Relaxed structures from a DFT study of an Al vacancy near the interface of pseudomorphic Al0.5Ga0.5N on GaN(0001)

They can include metastable forms and reference structures, such as a clean host or a free molecule. Learned potentials proposed many of the starting structures, and made any amorphous part.

A periodic cell (Al39Ga120N160, net moment 3 μB), relaxed in HSE06:
319
Lattice="12.7344 0 0 0 11.0283 0 0 0 25.6158" pbc="T T T"
N 0 1.84 0.728
N 3.174 1.837 0.686
N 6.367 1.836 0.729
N 9.553 1.834 0.686
N 1.588 4.596 0.683
N 4.774 4.583 0.736
N 7.958 4.577 0.691
N 11.144 4.598 0.728
N 3.174 7.359 0.736
N 9.563 7.358 0.732
N 12.732 7.354 0.685
N 1.59 10.111 0.73
N 4.759 10.116 0.692
N 7.97 10.117 0.732
N 11.14 10.108 0.685
N 6.366 7.351 0.895
Ga 4.764 0.924 1.343
Ga 11.14 0.914 1.34
Ga 0.004 3.68 1.349
Ga 3.17 3.669 1.341
Ga 9.553 3.667 1.342
Ga 1.579 6.43 1.342
Ga 4.753 6.42 1.341
Ga 7.981 6.413 1.324
Ga 6.36 9.219 1.324
Ga 12.727 9.188 1.341
Ga 1.592 0.921 1.353
Ga 7.966 0.928 1.354
Ga 6.37 3.674 1.361
Ga 11.153 6.435 1.354
Ga 3.182 9.195 1.363
Ga 9.557 9.194 1.36
N 1.591 0.919 3.309
N 4.77 0.921 3.302
N 7.961 0.922 3.309
N 11.14 0.917 3.3
N 0.001 3.677 3.306
N 3.177 3.674 3.301
N 6.367 3.675 3.313
N 9.551 3.673 3.301
N 1.586 6.432 3.301
N 4.766 6.428 3.309
N 7.966 6.426 3.299
N 11.145 6.434 3.308
N 3.182 9.192 3.314
N 6.364 9.201 3.3
N 9.552 9.192 3.312
N 12.731 9.189 3.301
Ga 3.181 1.839 3.941
Ga 6.365 1.836 3.939
Ga 9.552 1.838 3.941
Ga 12.732 1.838 3.936
Ga 1.59 4.596 3.94
Ga 4.771 4.592 3.938
Ga 7.961 4.593 3.94
Ga 11.142 4.594 3.936
Ga -0.001 7.353 3.941
Ga 3.179 7.351 3.938
Ga 6.367 7.353 3.917
Ga 9.551 7.351 3.937
Ga 1.587 10.109 3.939
Ga 4.774 10.112 3.941
Ga 7.958 10.111 3.937
Ga 11.143 10.11 3.941
N 3.182 1.838 5.898
N 6.366 1.837 5.896
N 9.55 1.838 5.897
N 12.733 1.838 5.895
N 1.59 4.595 5.897
N 4.773 4.593 5.896
N 7.958 4.594 5.897
N 11.141 4.595 5.895
N -0.001 7.353 5.898
N 3.181 7.352 5.896
N 6.366 7.352 5.884
N 9.55 7.352 5.895
N 1.589 10.109 5.897
N 4.773 10.11 5.897
N 7.958 10.109 5.895
N 11.142 10.11 5.898
Ga 1.589 0.919 6.53
Ga 4.774 0.919 6.53
Ga 7.957 0.918 6.53
Ga 11.142 0.919 6.53
Ga 3.182 3.676 6.53
Ga 6.365 3.675 6.529
Ga 9.55 3.676 6.529
Ga 12.732 3.676 6.529
Ga 1.591 6.433 6.53
Ga 4.776 6.434 6.524
Ga 7.956 6.434 6.524
Ga 11.141 6.433 6.529
Ga -0.001 9.19 6.53
Ga 3.181 9.19 6.529
Ga 6.366 9.188 6.524
Ga 9.549 9.19 6.529
N 1.59 0.919 8.489
N 4.774 0.919 8.486
N 7.957 0.919 8.488
N 11.141 0.919 8.486
N 3.182 3.676 8.486
N 6.365 3.676 8.488
N 9.55 3.676 8.486
N 12.732 3.676 8.488
N 1.59 6.433 8.486
N 4.774 6.433 8.485
N 7.957 6.433 8.482
N 11.141 6.433 8.488
N 3.182 9.19 8.488
N 6.366 9.189 8.482
N 9.549 9.19 8.488
N 12.733 9.19 8.487
Ga 3.183 1.839 9.119
Ga 6.365 1.837 9.121
Ga 9.55 1.839 9.118
Ga 12.732 1.837 9.121
Ga 1.591 4.596 9.119
Ga 4.773 4.595 9.12
Ga 7.959 4.596 9.117
Ga 11.14 4.594 9.121
Ga 0 7.352 9.119
Ga 3.182 7.351 9.12
Ga 6.367 7.353 9.117
Ga 9.547 7.351 9.12
Ga 1.589 10.108 9.121
Ga 4.776 10.109 9.117
Ga 7.956 10.108 9.12
Ga 11.142 10.11 9.118
N 3.184 1.839 11.075
N 6.363 1.837 11.08
N 9.552 1.839 11.075
N 12.73 1.837 11.08
N 1.593 4.596 11.075
N 4.772 4.594 11.079
N 7.96 4.596 11.074
N 11.139 4.594 11.08
N 0.001 7.353 11.075
N 3.18 7.35 11.079
N 6.368 7.353 11.073
N 9.547 7.35 11.079
N 1.588 10.108 11.081
N 4.777 10.11 11.074
N 7.955 10.107 11.079
N 11.143 10.11 11.075
Ga 1.592 0.92 11.706
Ga 4.772 0.917 11.716
Ga 7.959 0.92 11.706
Ga 11.139 0.918 11.717
Ga 0 3.677 11.706
Ga 3.18 3.675 11.717
Ga 6.368 3.677 11.706
Ga 9.547 3.675 11.717
Ga 1.588 6.432 11.717
Ga 4.776 6.434 11.706
Ga 7.955 6.432 11.716
Ga 11.143 6.434 11.706
Ga 3.184 9.191 11.706
Ga 6.364 9.188 11.716
Ga 9.551 9.191 11.706
Ga 12.731 9.189 11.717
N 1.621 0.937 13.66
N 4.744 0.902 13.683
N 7.989 0.937 13.659
N 11.112 0.902 13.684
N 0.03 3.694 13.66
N 3.152 3.659 13.684
N 6.397 3.694 13.66
N 9.52 3.659 13.683
N 1.561 6.416 13.684
N 7.928 6.416 13.683
N 4.805 6.451 13.66
N 11.172 6.451 13.66
N 3.213 9.208 13.66
N 6.336 9.173 13.683
N 9.581 9.208 13.66
N 12.703 9.173 13.683
Ga 0.002 1.84 14.279
Al 3.181 1.837 14.264
Ga 6.369 1.839 14.276
Al 9.549 1.837 14.264
Al 1.589 4.594 14.264
Ga 4.777 4.597 14.278
Al 7.957 4.595 14.264
Ga 11.144 4.597 14.278
Ga 3.185 7.354 14.278
Al 6.365 7.352 14.264
Ga 9.553 7.354 14.277
Al 12.732 7.352 14.264
Ga 1.593 10.111 14.277
Al 4.774 10.109 14.264
Ga 7.96 10.111 14.277
Al 11.141 10.109 14.264
N 3.15 1.819 16.16
N 9.518 1.819 16.16
N 0.028 1.856 16.236
N 6.395 1.854 16.233
N 1.558 4.576 16.16
N 4.803 4.612 16.235
N 7.927 4.576 16.16
N 11.171 4.612 16.235
N 6.334 7.334 16.16
N 12.701 7.334 16.159
N 3.212 7.369 16.235
N 9.579 7.369 16.235
N 1.619 10.127 16.234
N 4.743 10.091 16.159
N 7.987 10.126 16.235
N 11.111 10.092 16.159
Al 1.596 0.923 16.8
Ga 4.766 0.915 16.803
Al 7.964 0.923 16.798
Ga 11.133 0.914 16.804
Al 0.005 3.68 16.801
Ga 3.172 3.671 16.803
Al 6.372 3.678 16.796
Ga 9.542 3.671 16.803
Ga 1.581 6.428 16.802
Al 4.78 6.436 16.799
Ga 7.95 6.428 16.802
Al 11.148 6.436 16.799
Al 3.187 9.195 16.796
Ga 6.358 9.186 16.802
Al 9.557 9.194 16.796
Ga 12.725 9.185 16.803
N 1.625 0.94 18.694
N 7.993 0.941 18.691
N 0.034 3.697 18.695
N 6.402 3.693 18.689
N 4.81 6.453 18.695
N 11.178 6.453 18.692
N 3.215 9.213 18.688
N 9.587 9.212 18.688
N 4.743 0.903 18.761
N 11.111 0.902 18.763
N 3.15 3.658 18.761
N 9.521 3.658 18.761
N 1.559 6.415 18.76
N 7.928 6.415 18.762
N 6.336 9.173 18.762
N 12.703 9.173 18.762
Ga 0.008 1.845 19.334
Al 3.177 1.835 19.332
Ga 6.375 1.841 19.333
Al 9.545 1.835 19.331
Al 1.586 4.593 19.333
Ga 4.784 4.595 19.325
Al 7.953 4.588 19.327
Ga 11.15 4.601 19.334
Al 12.729 7.35 19.331
Ga 3.188 7.361 19.324
Al 6.363 7.35 19.325
Ga 9.563 7.36 19.327
Ga 1.599 10.116 19.332
Al 4.766 10.108 19.326
Ga 7.971 10.116 19.327
Al 11.138 10.107 19.331
N 3.147 1.819 21.224
N 9.517 1.818 21.224
N 1.558 4.578 21.227
N 7.921 4.568 21.216
N 6.336 7.334 21.228
N 12.7 7.334 21.223
N 4.734 10.089 21.215
N 11.11 10.091 21.224
N 0.03 1.859 21.295
N 6.397 1.85 21.296
N 4.81 4.606 21.281
N 11.171 4.615 21.296
N 3.211 7.377 21.281
N 9.585 7.376 21.283
N 1.621 10.129 21.294
N 7.996 10.127 21.283
Al 4.782 6.437 21.832
Ga 7.946 6.43 21.845
Ga 6.358 9.18 21.844
Al 1.596 0.924 21.864
Ga 4.762 0.91 21.863
Al 7.966 0.919 21.864
Ga 11.133 0.915 21.861
Al 0.005 3.683 21.866
Ga 3.176 3.672 21.864
Al 6.373 3.676 21.862
Ga 9.538 3.67 21.863
Ga 1.584 6.432 21.864
Al 11.147 6.439 21.864
Al 3.187 9.195 21.861
Al 9.558 9.195 21.858
Ga 12.724 9.185 21.861
N 4.603 6.333 23.694
N 1.62 0.939 23.761
N 4.723 0.917 23.824
N 11.115 0.897 23.823
N 8.006 0.952 23.761
N 3.138 3.647 23.823
N 9.532 3.638 23.824
N 0.035 3.699 23.762
N 6.401 3.683 23.762
N 8.149 6.28 23.752
N 1.545 6.418 23.823
N 11.194 6.456 23.76
N 3.206 9.216 23.761
N 9.596 9.216 23.759
N 12.7 9.172 23.823
N 6.33 9.433 23.751
Ga 0.004 1.846 24.39
Al 3.164 1.84 24.401
Ga 6.37 1.827 24.39
Al 9.56 1.83 24.401
Al 7.957 4.538 24.418
Al 1.588 4.599 24.397
Ga 4.786 4.564 24.409
Ga 11.148 4.602 24.388
Ga 3.165 7.378 24.41
Ga 9.585 7.378 24.405
Al 12.732 7.354 24.401
Ga 1.586 10.117 24.392
Al 4.724 10.133 24.419
Ga 8 10.126 24.405
Al 11.147 10.11 24.4

A periodic cell (Al39Ga120N160, net moment 1 μB), relaxed in HSE06:
319
Lattice="12.7344 0 0 0 11.0283 0 0 0 25.6158" pbc="T T T"
N 0.001 1.843 0.728
N 3.172 1.842 0.686
N 6.368 1.84 0.727
N 9.556 1.839 0.686
N 1.588 4.601 0.683
N 4.775 4.585 0.736
N 7.958 4.58 0.69
N 11.145 4.602 0.727
N 3.176 7.362 0.733
N 9.563 7.362 0.729
N 12.732 7.357 0.683
N 1.591 10.114 0.729
N 4.759 10.123 0.69
N 7.973 10.124 0.732
N 11.142 10.11 0.684
N 6.367 7.352 0.969
Ga 4.763 0.926 1.336
Ga 7.969 0.929 1.348
Ga 11.141 0.917 1.338
Ga 0.004 3.681 1.349
Ga 3.165 3.668 1.343
Ga 9.559 3.666 1.343
Ga 1.577 6.433 1.341
Ga 8.006 6.404 1.343
Ga 6.362 9.249 1.322
Ga 12.729 9.193 1.338
Ga 1.592 0.923 1.352
Ga 6.371 3.671 1.364
Ga 4.729 6.411 1.361
Ga 11.157 6.439 1.353
Ga 3.188 9.205 1.358
Ga 9.554 9.204 1.355
N 1.591 0.922 3.308
N 4.771 0.925 3.3
N 7.962 0.926 3.307
N 11.141 0.92 3.3
N 0.001 3.68 3.306
N 3.178 3.677 3.302
N 6.368 3.679 3.314
N 9.551 3.676 3.301
N 1.587 6.435 3.3
N 4.766 6.43 3.317
N 7.967 6.428 3.306
N 11.146 6.437 3.307
N 3.183 9.194 3.312
N 6.364 9.203 3.302
N 9.553 9.194 3.311
N 12.732 9.192 3.3
Ga 3.182 1.84 3.941
Ga 6.366 1.837 3.938
Ga 9.553 1.839 3.94
Ga 12.732 1.84 3.936
Ga 1.59 4.598 3.941
Ga 4.771 4.591 3.943
Ga 7.961 4.592 3.945
Ga 11.143 4.597 3.937
Ga 0 7.357 3.941
Ga 3.176 7.357 3.942
Ga 6.368 7.359 3.926
Ga 9.555 7.357 3.94
Ga 1.588 10.112 3.937
Ga 4.773 10.116 3.94
Ga 7.959 10.115 3.936
Ga 11.144 10.113 3.94
N 3.182 1.84 5.897
N 6.366 1.839 5.896
N 9.551 1.84 5.897
N 12.733 1.841 5.894
N 1.591 4.598 5.897
N 4.774 4.595 5.898
N 7.959 4.596 5.899
N 11.142 4.597 5.895
N -0.001 7.354 5.897
N 3.181 7.354 5.898
N 6.367 7.354 5.888
N 9.551 7.354 5.896
N 1.59 10.111 5.896
N 4.774 10.112 5.897
N 7.959 10.112 5.895
N 11.143 10.112 5.897
Ga 1.589 0.921 6.529
Ga 4.774 0.921 6.53
Ga 7.958 0.921 6.53
Ga 11.142 0.921 6.529
Ga 3.181 3.678 6.531
Ga 6.366 3.676 6.531
Ga 9.551 3.678 6.531
Ga 12.733 3.678 6.53
Ga 1.59 6.435 6.531
Ga 4.775 6.436 6.527
Ga 7.957 6.436 6.527
Ga 11.142 6.435 6.531
Ga -0.001 9.193 6.53
Ga 3.182 9.193 6.53
Ga 6.367 9.192 6.525
Ga 9.55 9.193 6.529
N 1.59 0.92 8.488
N 4.774 0.92 8.486
N 7.957 0.92 8.488
N 11.142 0.92 8.485
N 3.182 3.677 8.486
N 6.365 3.677 8.489
N 9.55 3.677 8.486
N 12.733 3.677 8.488
N 1.59 6.434 8.486
N 4.774 6.434 8.486
N 7.957 6.435 8.483
N 11.141 6.434 8.488
N -0.001 9.191 8.486
N 3.182 9.191 8.488
N 6.366 9.191 8.483
N 9.549 9.191 8.488
Ga 3.183 1.84 9.119
Ga 6.365 1.838 9.122
Ga 9.551 1.84 9.119
Ga 12.732 1.838 9.122
Ga 1.591 4.597 9.12
Ga 4.773 4.596 9.121
Ga 7.959 4.597 9.118
Ga 11.14 4.595 9.122
Ga 0 7.354 9.12
Ga 3.182 7.353 9.121
Ga 6.367 7.354 9.118
Ga 9.548 7.353 9.121
Ga 1.589 10.11 9.122
Ga 4.776 10.111 9.118
Ga 7.956 10.109 9.12
Ga 11.142 10.111 9.119
N 3.184 1.84 11.075
N 6.363 1.837 11.08
N 9.552 1.84 11.074
N 12.73 1.837 11.08
N 1.593 4.597 11.075
N 4.772 4.594 11.08
N 7.96 4.597 11.074
N 11.139 4.594 11.08
N 0.001 7.354 11.075
N 3.18 7.351 11.08
N 6.368 7.354 11.073
N 9.547 7.351 11.079
N 1.588 10.108 11.08
N 4.776 10.111 11.073
N 7.955 10.108 11.079
N 11.143 10.111 11.074
Ga 1.592 0.92 11.707
Ga 4.772 0.918 11.717
Ga 7.959 0.92 11.706
Ga 11.139 0.918 11.717
Ga 0 3.677 11.707
Ga 3.18 3.675 11.718
Ga 6.367 3.678 11.707
Ga 9.547 3.675 11.718
Ga 1.588 6.432 11.718
Ga 4.776 6.435 11.707
Ga 7.955 6.432 11.717
Ga 11.143 6.435 11.707
Ga 3.184 9.191 11.706
Ga 6.364 9.189 11.717
Ga 9.551 9.191 11.706
Ga 12.73 9.189 11.717
N 1.621 0.937 13.659
N 4.744 0.901 13.682
N 7.989 0.936 13.658
N 11.111 0.902 13.683
N 0.029 3.693 13.659
N 3.152 3.658 13.684
N 6.397 3.694 13.66
N 9.519 3.658 13.683
N 1.561 6.416 13.684
N 7.927 6.415 13.683
N 4.805 6.451 13.66
N 11.172 6.451 13.66
N 3.213 9.208 13.659
N 6.336 9.172 13.682
N 9.58 9.208 13.659
N 12.703 9.173 13.682
Ga 0.001 1.839 14.279
Al 3.182 1.836 14.264
Ga 6.369 1.838 14.277
Al 9.548 1.837 14.265
Al 1.589 4.594 14.264
Ga 4.777 4.596 14.279
Al 7.957 4.594 14.265
Ga 11.144 4.596 14.278
Ga 3.185 7.353 14.278
Al 6.365 7.351 14.265
Ga 9.552 7.354 14.278
Al 12.732 7.352 14.264
Ga 1.593 10.111 14.277
Al 4.774 10.108 14.264
Ga 7.96 10.11 14.277
Al 11.14 10.108 14.264
N 3.15 1.818 16.159
N 9.518 1.818 16.159
N 0.028 1.855 16.235
N 6.395 1.852 16.232
N 1.558 4.575 16.159
N 4.803 4.611 16.236
N 7.926 4.576 16.16
N 11.171 4.611 16.234
N 6.334 7.332 16.16
N 12.701 7.334 16.158
N 3.212 7.368 16.236
N 9.578 7.368 16.235
N 1.619 10.126 16.233
N 4.743 10.09 16.157
N 7.987 10.125 16.233
N 11.11 10.091 16.158
Al 1.596 0.921 16.799
Ga 4.766 0.912 16.804
Al 7.963 0.92 16.8
Ga 11.133 0.913 16.804
Al 0.004 3.678 16.8
Ga 3.172 3.668 16.801
Al 6.372 3.675 16.796
Ga 9.542 3.669 16.802
Ga 1.58 6.427 16.8
Al 4.781 6.436 16.801
Ga 7.948 6.428 16.805
Al 11.147 6.435 16.797
Al 3.188 9.195 16.796
Ga 6.357 9.185 16.804
Al 9.555 9.194 16.798
Ga 12.724 9.185 16.803
N 1.624 0.938 18.693
N 7.992 0.937 18.692
N 0.033 3.696 18.694
N 6.402 3.689 18.687
N 4.809 6.452 18.698
N 11.178 6.451 18.69
N 3.216 9.213 18.687
N 9.586 9.212 18.688
N 4.743 0.899 18.761
N 11.111 0.9 18.762
N 3.148 3.654 18.759
N 9.521 3.655 18.76
N 1.557 6.413 18.758
N 7.927 6.414 18.765
N 6.335 9.17 18.759
N 12.702 9.172 18.761
Ga 0.007 1.843 19.332
Al 3.178 1.831 19.332
Ga 6.375 1.836 19.336
Al 9.543 1.831 19.331
Al 1.585 4.591 19.33
Ga 4.784 4.59 19.318
Al 7.953 4.585 19.323
Ga 11.15 4.599 19.332
Al 12.728 7.349 19.329
Ga 3.184 7.362 19.317
Al 6.362 7.354 19.333
Ga 9.564 7.362 19.323
Ga 1.6 10.114 19.332
Al 4.771 10.103 19.336
Ga 7.966 10.112 19.34
Al 11.136 10.106 19.331
N 3.146 1.815 21.223
N 9.517 1.815 21.222
N 1.557 4.577 21.225
N 7.922 4.564 21.213
N 6.333 7.33 21.235
N 12.699 7.334 21.221
N 4.734 10.085 21.218
N 11.111 10.09 21.223
N 6.397 1.848 21.297
N 0.03 1.859 21.294
N 4.806 4.599 21.276
N 11.171 4.614 21.295
N 3.206 7.376 21.275
N 9.587 7.375 21.28
N 1.619 10.128 21.293
N 7.996 10.124 21.287
Al 4.775 6.433 21.795
Ga 7.947 6.43 21.814
Al 1.595 0.923 21.862
Ga 4.763 0.901 21.87
Al 7.965 0.912 21.871
Ga 11.133 0.913 21.86
Al 0.005 3.681 21.863
Ga 3.173 3.665 21.857
Al 6.372 3.67 21.857
Ga 9.54 3.664 21.858
Ga 1.581 6.431 21.857
Al 11.148 6.439 21.859
Al 3.191 9.198 21.86
Ga 6.356 9.185 21.933
Al 9.554 9.198 21.861
Ga 12.724 9.187 21.861
N 4.545 6.295 23.668
N 8.198 6.251 23.73
N 1.618 0.941 23.759
N 4.717 0.923 23.827
N 11.118 0.899 23.821
N 8.014 0.961 23.763
N 3.132 3.646 23.82
N 9.539 3.638 23.821
N 0.036 3.7 23.761
N 6.401 3.686 23.761
N 1.543 6.419 23.82
N 11.196 6.456 23.757
N 3.21 9.221 23.76
N 9.594 9.222 23.759
N 12.7 9.175 23.823
N 6.328 9.325 23.808
Ga 0.004 1.845 24.388
Al 3.166 1.833 24.399
Ga 6.372 1.811 24.382
Al 9.56 1.823 24.399
Ga 4.779 4.529 24.413
Al 7.966 4.508 24.421
Al 1.585 4.599 24.396
Ga 11.152 4.603 24.387
Ga 3.144 7.398 24.408
Ga 9.604 7.397 24.402
Al 12.732 7.36 24.397
Ga 1.593 10.12 24.388
Al 4.787 10.11 24.394
Ga 7.938 10.102 24.38
Al 11.141 10.114 24.397

A periodic cell (Al39Ga120N160, charge -1, net moment 2 μB), relaxed in HSE06:
319
Lattice="12.7344 0 0 0 11.0283 0 0 0 25.6158" pbc="T T T"
N 0.002 1.842 0.732
N 3.171 1.844 0.69
N 6.37 1.836 0.73
N 9.56 1.831 0.693
N 1.591 4.601 0.687
N 4.779 4.584 0.736
N 7.967 4.569 0.692
N 11.149 4.599 0.729
N 0.004 7.357 0.689
N 3.178 7.364 0.738
N 9.57 7.358 0.731
N 1.592 10.114 0.733
N 4.755 10.127 0.693
N 7.974 10.12 0.732
N 11.144 10.107 0.689
N 6.365 7.35 0.975
Ga 1.593 0.924 1.35
Ga 4.766 0.929 1.332
Ga 7.97 0.923 1.341
Ga 11.142 0.911 1.335
Ga 0.004 3.682 1.343
Ga 3.171 3.671 1.338
Ga 6.383 3.672 1.35
Ga 9.558 3.664 1.331
Ga 1.579 6.434 1.338
Ga 8.005 6.399 1.304
Ga 11.153 6.439 1.341
Ga 6.361 9.245 1.305
Ga 9.554 9.191 1.341
Ga 12.729 9.191 1.335
Ga 4.735 6.409 1.353
Ga 3.189 9.206 1.355
N 1.593 0.921 3.311
N 4.771 0.924 3.302
N 7.963 0.924 3.308
N 11.144 0.917 3.303
N 0.004 3.678 3.307
N 3.18 3.676 3.303
N 6.369 3.677 3.311
N 9.555 3.673 3.301
N 1.589 6.434 3.303
N 4.766 6.428 3.317
N 7.968 6.425 3.297
N 11.149 6.434 3.307
N -0.001 9.19 3.302
N 3.183 9.194 3.314
N 6.364 9.202 3.297
N 9.555 9.192 3.309
Ga -0.001 1.839 3.931
Ga 3.183 1.84 3.936
Ga 6.368 1.837 3.929
Ga 9.554 1.838 3.932
Ga 1.592 4.597 3.935
Ga 4.775 4.589 3.935
Ga 7.964 4.594 3.931
Ga 11.144 4.596 3.928
Ga 0 7.354 3.935
Ga 3.179 7.355 3.937
Ga 6.373 7.356 3.911
Ga 9.553 7.352 3.925
Ga 1.589 10.111 3.933
Ga 4.777 10.115 3.933
Ga 7.96 10.111 3.925
Ga 11.143 10.109 3.933
N 0 1.839 5.894
N 3.183 1.839 5.897
N 6.367 1.838 5.894
N 9.552 1.838 5.895
N 1.592 4.596 5.896
N 4.775 4.594 5.897
N 7.96 4.594 5.894
N 11.143 4.596 5.893
N 0.001 7.353 5.896
N 3.182 7.354 5.897
N 6.368 7.353 5.883
N 9.552 7.352 5.891
N 1.591 10.11 5.896
N 4.774 10.111 5.896
N 7.96 10.11 5.892
N 11.144 10.11 5.896
Ga 1.591 0.92 6.525
Ga 4.776 0.92 6.524
Ga 7.959 0.918 6.522
Ga 11.143 0.919 6.524
Ga -0.001 3.677 6.524
Ga 3.183 3.677 6.526
Ga 6.368 3.675 6.523
Ga 9.552 3.676 6.522
Ga 1.591 6.434 6.526
Ga 4.778 6.435 6.519
Ga 7.959 6.434 6.517
Ga 11.142 6.433 6.523
Ga 0 9.191 6.525
Ga 3.183 9.192 6.525
Ga 6.368 9.189 6.517
Ga 9.55 9.19 6.521
N 1.591 0.919 8.486
N 4.775 0.919 8.483
N 7.958 0.919 8.485
N 11.142 0.919 8.483
N -0.001 3.676 8.486
N 3.183 3.676 8.484
N 6.367 3.676 8.485
N 9.551 3.676 8.482
N 1.591 6.433 8.485
N 4.775 6.433 8.482
N 7.958 6.434 8.479
N 11.142 6.433 8.485
N 0 9.19 8.484
N 3.182 9.191 8.486
N 6.367 9.19 8.479
N 9.55 9.19 8.484
Ga 3.184 1.839 9.116
Ga 6.366 1.837 9.117
Ga 9.551 1.839 9.114
Ga 12.732 1.838 9.118
Ga 1.592 4.596 9.116
Ga 4.774 4.595 9.116
Ga 7.96 4.596 9.113
Ga 11.141 4.595 9.117
Ga 0 7.353 9.115
Ga 3.183 7.352 9.117
Ga 6.368 7.353 9.112
Ga 9.548 7.351 9.115
Ga 1.59 10.109 9.118
Ga 4.777 10.11 9.113
Ga 7.957 10.108 9.115
Ga 11.143 10.11 9.114
N 3.185 1.839 11.072
N 6.364 1.837 11.076
N 9.552 1.839 11.07
N 12.731 1.837 11.077
N 1.593 4.596 11.072
N 4.772 4.594 11.076
N 7.96 4.596 11.069
N 11.139 4.593 11.076
N 0.001 7.353 11.072
N 3.18 7.35 11.076
N 6.368 7.353 11.069
N 9.547 7.35 11.075
N 1.588 10.108 11.078
N 4.777 10.11 11.07
N 7.955 10.107 11.075
N 11.144 10.11 11.071
Ga 1.592 0.92 11.705
Ga 4.772 0.917 11.715
Ga 7.96 0.919 11.703
Ga 11.139 0.918 11.716
Ga 0 3.677 11.705
Ga 3.181 3.675 11.716
Ga 6.368 3.677 11.704
Ga 9.547 3.675 11.715
Ga 1.589 6.432 11.716
Ga 4.777 6.434 11.704
Ga 7.955 6.432 11.714
Ga 11.143 6.434 11.704
Ga 3.185 9.191 11.704
Ga 6.364 9.188 11.714
Ga 9.551 9.191 11.704
Ga 12.731 9.189 11.716
N 1.621 0.937 13.657
N 4.744 0.901 13.679
N 7.989 0.936 13.655
N 11.111 0.901 13.68
N 0.029 3.693 13.657
N 3.152 3.658 13.681
N 6.397 3.694 13.656
N 9.519 3.658 13.679
N 1.56 6.415 13.681
N 7.928 6.415 13.678
N 4.805 6.451 13.656
N 11.172 6.45 13.656
N 3.213 9.208 13.657
N 6.336 9.172 13.678
N 9.58 9.208 13.655
N 12.703 9.172 13.68
Ga 0.001 1.84 14.281
Al 3.181 1.837 14.266
Ga 6.369 1.839 14.278
Al 9.548 1.837 14.265
Al 1.589 4.594 14.266
Ga 4.777 4.597 14.28
Al 7.957 4.594 14.265
Ga 11.144 4.596 14.28
Ga 3.186 7.353 14.28
Al 6.365 7.351 14.265
Ga 9.552 7.353 14.279
Al 12.731 7.351 14.265
Ga 1.593 10.111 14.279
Al 4.774 10.108 14.265
Ga 7.96 10.11 14.279
Al 11.14 10.108 14.265
N 3.15 1.818 16.157
N 9.517 1.819 16.157
N 0.027 1.855 16.234
N 6.395 1.853 16.23
N 1.557 4.575 16.158
N 4.803 4.612 16.234
N 7.926 4.576 16.155
N 11.17 4.612 16.232
N 6.334 7.333 16.155
N 12.7 7.333 16.157
N 3.212 7.368 16.233
N 9.578 7.368 16.23
N 1.618 10.127 16.232
N 4.742 10.09 16.155
N 7.987 10.125 16.23
N 11.109 10.091 16.156
Al 1.596 0.922 16.804
Ga 4.766 0.913 16.809
Al 7.963 0.921 16.804
Ga 11.131 0.913 16.81
Al 0.003 3.68 16.805
Ga 3.172 3.67 16.807
Al 6.373 3.677 16.801
Ga 9.54 3.67 16.81
Ga 1.58 6.427 16.807
Al 4.783 6.437 16.806
Ga 7.948 6.428 16.811
Al 11.145 6.436 16.805
Al 3.188 9.195 16.8
Ga 6.358 9.184 16.81
Al 9.554 9.193 16.803
Ga 12.723 9.185 16.809
N 1.623 0.939 18.694
N 7.992 0.938 18.691
N 0.032 3.697 18.695
N 6.402 3.691 18.687
N 4.811 6.454 18.697
N 11.175 6.452 18.691
N 3.214 9.213 18.686
N 9.585 9.21 18.688
N 4.743 0.901 18.759
N 11.11 0.9 18.762
N 3.148 3.656 18.76
N 9.519 3.657 18.76
N 1.556 6.414 18.759
N 7.926 6.414 18.758
N 6.335 9.171 18.758
N 12.701 9.172 18.761
Ga 0.005 1.844 19.341
Al 3.178 1.832 19.338
Ga 6.377 1.839 19.345
Al 9.541 1.834 19.341
Al 1.584 4.592 19.338
Ga 4.786 4.593 19.329
Al 7.951 4.592 19.343
Ga 11.146 4.602 19.345
Al 12.723 7.348 19.337
Ga 3.188 7.362 19.328
Ga 9.555 7.357 19.349
Ga 1.599 10.114 19.34
Al 4.771 10.104 19.341
Ga 7.966 10.111 19.349
Al 11.132 10.104 19.339
Al 6.369 7.353 19.352
N 3.145 1.819 21.225
N 9.517 1.815 21.225
N 1.557 4.579 21.229
N 7.919 4.562 21.217
N 6.336 7.333 21.235
N 12.699 7.334 21.224
N 4.728 10.089 21.215
N 11.11 10.09 21.226
N 6.396 1.846 21.299
N 0.028 1.86 21.297
N 4.808 4.601 21.28
N 11.17 4.614 21.299
N 3.207 7.377 21.279
N 9.585 7.376 21.287
N 1.617 10.13 21.296
N 7.997 10.124 21.287
Al 4.789 6.44 21.81
Al 1.595 0.925 21.867
Ga 4.764 0.901 21.878
Al 7.966 0.909 21.879
Ga 11.127 0.912 21.869
Al 0.002 3.684 21.872
Ga 3.176 3.67 21.866
Al 6.38 3.673 21.868
Ga 9.53 3.671 21.88
Ga 1.581 6.434 21.866
Ga 7.942 6.425 21.942
Al 11.138 6.442 21.878
Al 3.192 9.2 21.865
Ga 6.354 9.177 21.942
Al 9.551 9.189 21.872
Ga 12.72 9.185 21.868
N 4.551 6.303 23.675
N 1.617 0.945 23.764
N 4.709 0.942 23.831
N 11.122 0.888 23.828
N 8.018 0.957 23.767
N 9.55 3.615 23.832
N 0.04 3.7 23.766
N 3.135 3.655 23.826
N 6.41 3.68 23.765
N 8.094 6.291 23.8
N 1.551 6.424 23.827
N 11.211 6.459 23.766
N 3.206 9.228 23.764
N 9.592 9.211 23.765
N 12.703 9.174 23.828
N 6.311 9.375 23.8
Ga 0 1.846 24.388
Al 3.164 1.845 24.4
Ga 6.38 1.819 24.378
Al 9.561 1.821 24.401
Ga 4.801 4.539 24.406
Al 1.587 4.604 24.397
Al 7.983 4.586 24.39
Ga 11.14 4.609 24.379
Ga 9.527 7.339 24.372
Ga 3.155 7.403 24.409
Al 12.727 7.356 24.399
Ga 1.59 10.123 24.389
Al 4.781 10.131 24.391
Ga 7.937 10.091 24.372
Al 11.132 10.097 24.398
